Simulation summary

r²SCAN run on monoclinic C3Mn2Sc4Zn3 (C2/c, no. 15) finished: electrons per atom (filled shells, Sc 3d) = 1.9, band centre from the Fermi level (filled shells, Sc 3d) = -2.27 eV, electrons per atom (filled shells, Mn 3d) = 5.6, band centre from the Fermi level (filled shells, Mn 3d) = -2.70 eV, electrons per atom (filled shells, Zn 3d) = 10, band centre from the Fermi level (filled shells, Zn 3d) = -7.32 eV
r²SCAN+rVV10 run on olivine-type CaInS4Yb finished: electrons per atom (filled shells, S 3p) = 4.9, band centre from the valence band top (filled shells, S 3p) = -1.60 eV
r²SCAN+rVV10 run on hexagonal GdH2I4La (P-6m2, no. 187) finished: electrons per atom (filled shells, La 5d) = 2.0, electrons per atom (filled shells, La 4f) = 0.2, band centre from the valence band top (filled shells, La 4f) = -1.23 eV, electrons per atom (filled shells, Gd 5d) = 2.0, electrons per atom (filled shells, Gd 4f) = 7.1, band centre from the valence band top (filled shells, Gd 4f) = -4.33 eV
r²SCAN run on rhombohedral Al4AuLaSi2 (R-3m, no. 166) finished: electrons per atom (filled shells, Al 3p) = 2.1, band centre from the Fermi level (filled shells, Al 3p) = -4.31 eV, electrons per atom (filled shells, Si 3p) = 3.1, band centre from the Fermi level (filled shells, Si 3p) = -3.09 eV
r²SCAN run on Sr2Pd6GaP (R-3m) finished: electrons per atom (filled shells, Pd 4d) = 9.4, band centre from the Fermi level (filled shells, Pd 4d) = -2.79 eV, electrons per atom (filled shells, Ga 4s) = 1.2, band centre from the Fermi level (filled shells, Ga 4s) = -6.92 eV, electrons per atom (filled shells, Ga 4p) = 2.4, band centre from the Fermi level (filled shells, Ga 4p) = -2.62 eV
r²SCAN run on orthorhombic CuPd8Te2 (Immm, no. 71) finished: electrons per atom (filled shells, Te 5p) = 3.9, band centre from the Fermi level (filled shells, Te 5p) = -5.24 eV
r²SCAN run on tetragonal CaMgSi (P4/nmm, no. 129) finished: electrons per atom (filled shells, Si 3p) = 4.5, band centre from the valence band top (filled shells, Si 3p) = -2.01 eV
r²SCAN run on LaPd9Zn3 (C2/m) finished: electrons per atom (filled shells, Zn 3d) = 10, band centre from the Fermi level (filled shells, Zn 3d) = -7.20 eV
r²SCAN+rVV10 run on orthorhombic AgBiGeTe3 (Imm2, no. 44) finished: electrons per atom (filled shells, Ag 4d) = 9.9, band centre from the Fermi level (filled shells, Ag 4d) = -4.17 eV, electrons per atom (filled shells, Bi 6s) = 1.9, band centre from the Fermi level (filled shells, Bi 6s) = -11.26 eV, electrons per atom (filled shells, Bi 6p) = 2.6, electrons per atom (filled shells, Ge 4s) = 1.9
r²SCAN run on rhombohedral Al2Pt4YZn (R-3m, no. 166) finished: electrons per atom (filled shells, Y 4d) = 1.9, band centre from the Fermi level (filled shells, Y 4d) = -2.29 eV, electrons per atom (filled shells, Pt 5d) = 9.1, band centre from the Fermi level (filled shells, Pt 5d) = -3.58 eV, electrons per atom (filled shells, Zn 3d) = 10, band centre from the Fermi level (filled shells, Zn 3d) = -7.61 eV
r²SCAN run on rhombohedral Li4S8Ti3 (R-3m, no. 166) finished: electrons per atom (filled shells, Ti 3d) = 2.5, electrons per atom (filled shells, S 3p) = 4.8, band centre from the valence band top (filled shells, S 3p) = -2.62 eV
r²SCAN run on monoclinic B3Cd5FO9 (Cm, no. 8) finished: electrons per atom (filled shells, F 2p) = 5.8, band centre from the valence band top (filled shells, F 2p) = -3.86 eV
r²SCAN run on monoclinic CsF7Sb2 (C2/c, no. 15) finished: electrons per atom (filled shells, F 2p) = 5.6, band centre from the valence band top (filled shells, F 2p) = -3.08 eV
r²SCAN+U run on CaCr3(P2O7)2 (P21/c) finished: electrons per atom (filled shells, Cr 3d) = 4.4, band centre from the valence band top (filled shells, Cr 3d) = -1.95 eV, electrons per atom (filled shells, P 3p) = 1.0, band centre from the valence band top (filled shells, P 3p) = -8.04 eV, electrons per atom (filled shells, O 2p) = 4.9, band centre from the valence band top (filled shells, O 2p) = -5.92 eV
r²SCAN run on monoclinic AsLaMn2N2 (P21/m, no. 11) finished: electrons per atom (filled shells, La 5d) = 1.5, band centre from the Fermi level (filled shells, La 5d) = -3.74 eV, electrons per atom (filled shells, La 4f) = 0.2, band centre from the Fermi level (filled shells, La 4f) = -2.36 eV, electrons per atom (filled shells, Mn 3d) = 5.6, band centre from the Fermi level (filled shells, Mn 3d) = -2.72 eV
r²SCAN+rVV10 run on rhombohedral Cl3InSn (R3c, no. 161) finished: electrons per atom (filled shells, Cl 3p) = 5.4, band centre from the valence band top (filled shells, Cl 3p) = -2.57 eV